Calculated properties

* wurtzite GaN [P63mc], Al on Ga's site next to interstitial N, charge 0, spin 1/2, about C1 symmetry, nucleus: N with 1 N at 1.36 Å, 1 Al at 1.85 Å and 1 Ga at 1.86 Å, part of the defect and with the most spin: PBEsol on HSE06 geometries isotropic ¹⁴N hyperfine coupling a 13.4 MHz, axial ¹⁴N hyperfine coupling b (A∥ = a + 2b) 26.1 MHz, quadrupole coupling eQVzz/h of ¹⁴N -3.79 MHz, net spin on the atom (in its Voronoi cell) 0.505 electrons
* sinoite (Si₂N₂O), Hᵢ-Al_Si complex, charge -1, spin 1/2, about C1 symmetry, nucleus: N with 3 Si at 1.71 to 1.74 Å, 2.55 Å from the atom with the most spin: PBEsol on HSE06 geometries (remark: this charge is never the stable one) isotropic ¹⁴N hyperfine coupling a 6.05 MHz, axial ¹⁴N hyperfine coupling b (A∥ = a + 2b) 2.06 MHz, quadrupole coupling eQVzz/h of ¹⁴N -1.98 MHz, net spin on the atom (in its Voronoi cell) 0.036 electrons
* beta-Si₃N₄ [P6₃/m], point defect N_Si, charge 0, spin 1/2, about C1 symmetry, nucleus: N with 1 N at 1.41 Å and 2 Si at 1.79 to 1.82 Å, 1.41 Å from the atom with the most spin: DD-PBE0 on HSE06 geometries isotropic ¹⁴N hyperfine coupling a 5.10 MHz, axial ¹⁴N hyperfine coupling b (A∥ = a + 2b) 7.94 MHz, quadrupole coupling eQVzz/h of ¹⁴N 5.64 MHz, net spin on the atom (in its Voronoi cell) 0.135 electrons
* h-BN [P6₃/mmc], Hᵢ-Vac_B complex, at the measured lattice, charge 0, spin 1, about C2v symmetry, nucleus: N with 3 B at 1.44 to 1.45 Å, 2.36 Å from the atom with the most spin, mean of 2 alike, the lower in isotropic coupling's size of 2 such: DD-PBE0 on HSE06 geometries isotropic ¹⁴N hyperfine coupling a 6.73 MHz, axial ¹⁴N hyperfine coupling b (A∥ = a + 2b) 1.49 MHz, quadrupole coupling eQVzz/h of ¹⁴N -0.39 MHz, net spin on the atom (in its Voronoi cell) 0.045 electrons
* wurtzite AlN [P63mc], B on Al's site, charge +1, spin 1/2, about Cs symmetry, nucleus: N with 3 Al at 1.88 to 1.90 Å, with the most spin: HSE06 isotropic ¹⁴N hyperfine coupling a 24.5 MHz, axial ¹⁴N hyperfine coupling b (A∥ = a + 2b) 36.9 MHz, quadrupole coupling eQVzz/h of ¹⁴N 5.85 MHz, field-gradient asymmetry η 0.03, net spin on the atom (in its Voronoi cell) 0.814 electrons, net s spin on the atom (in its PAW sphere) 0.019 electrons
* 4H-SiC, Nᵢ-As_Si complex, 4H polytype, charge +1, spin 1/2, on the quasi-cubic site of Si, about C1 symmetry, nucleus: N with 1 C at 1.35 Å and 2 Si at 1.70 to 1.72 Å, part of the defect, 1.35 Å from the atom with the most spin: PBEsol on HSE06 geometries isotropic ¹⁴N hyperfine coupling a -2.27 MHz, axial ¹⁴N hyperfine coupling b (A∥ = a + 2b) 5.01 MHz, quadrupole coupling eQVzz/h of ¹⁴N -3.13 MHz, net spin on the atom (in its Voronoi cell) 0.085 electrons
* ordered Hf₀.₅Zr₀.₅O₂ [Pc], point defect Nᵢ, polar orthorhombic phase, Hf and Zr in alternate (001) planes, charge 0, spin 1/2, about C1 symmetry, nucleus: N with 1 O at 1.34 Å, 1 Hf at 2.11 Å and 2 Zr at 2.12 to 2.89 Å, part of the defect and with the most spin: DD-PBE0 on HSE06 geometries isotropic ¹⁴N hyperfine coupling a 23.2 MHz, axial ¹⁴N hyperfine coupling b (A∥ = a + 2b) 36.9 MHz, quadrupole coupling eQVzz/h of ¹⁴N -6.13 MHz, net spin on the atom (in its Voronoi cell) 0.686 electrons
* m-HfO₂, Hᵢ-N_O complex, charge +1, spin 1/2, on the O site with 3 Hf at a mean 2.08 Å, about C1 symmetry, nucleus: N with 1 H at 1.03 Å and 3 Hf at 2.17 to 2.50 Å, part of the defect and with the most spin: DD-PBE0 on HSE06 geometries (remark: this charge is never the stable one) isotropic ¹⁴N hyperfine coupling a 22.9 MHz, axial ¹⁴N hyperfine coupling b (A∥ = a + 2b) 36.3 MHz, net spin on the atom (in its Voronoi cell) 0.709 electrons
* c-Si, Pt_Si-N_Si complex, charge 0, spin 1/2, about C1 symmetry, nucleus: N with 3 Si at 1.88 Å and 1 Pt at 2.48 Å, part of the defect, 2.48 Å from the atom with the most spin: HSE06 (remark: this charge is never the stable one) isotropic ¹⁴N hyperfine coupling a -0.38 MHz, axial ¹⁴N hyperfine coupling b (A∥ = a + 2b) 0.93 MHz, quadrupole coupling eQVzz/h of ¹⁴N -2.12 MHz, field-gradient asymmetry η 0.08, net spin on the atom (in its Voronoi cell) 0.017 electrons, net p spin on the atom (in its PAW sphere) 0.003 electrons
* cubic GaAs, point defect Nᵢ, charge 0, spin 1/2, about C2v symmetry, nucleus: N with 1 As at 1.78 Å and 2 Ga at 1.91 to 1.92 Å, part of the defect, 1.78 Å from the atom with the most spin: HSE06 isotropic ¹⁴N hyperfine coupling a 2.72 MHz, axial ¹⁴N hyperfine coupling b (A∥ = a + 2b) 4.10 MHz, quadrupole coupling eQVzz/h of ¹⁴N -4.46 MHz, field-gradient asymmetry η 0.10, net spin on the atom (in its Voronoi cell) 0.069 electrons, net s spin on the atom (in its PAW sphere) 0.002 electrons
* alpha-Al₂O₃, N_O-C_Al complex, charge +1, spin 1/2, about C1 symmetry, nucleus: N with 1 C at 1.33 Å and 2 Al at 2.05 to 2.13 Å, part of the defect and with the most spin: r2SCAN on HSE06 geometries (remark: this charge is never the stable one; in a test radical the isotropic part was over 25% off the all-electron value) isotropic ¹⁴N hyperfine coupling a 44.3 MHz, axial ¹⁴N hyperfine coupling b (A∥ = a + 2b) 30.8 MHz